Computed values

| formula | space group | case | functional | surface energy [J/m^2] |
|---|---|---|---|---|
| L21 InPd$_2$Y (110) | - | - | r2SCAN | 1.10 |
| Pt2CuGa | P4/mmm | (212) surface | r2SCAN | 1.65 |